Computed values

clean Mo(110) surface, reaction HfCp2Me2 → Hf(C5H5)2Me* + Me* (HfCp2Me2 = bis(cyclopentadienyl)dimethylhafnium), slab cell with a surface area of 1.12 nm²
functional: r²SCAN+rVV10
remark: other bonds change too
q<sub>Bader</sub> of the reacting Mo atom at the transition state: 0.10 e
q<sub>Bader</sub> of the reacting Hf atom at the transition state: 1.86 e
q<sub>Bader</sub> of the reacting C atom at the transition state: -0.53 e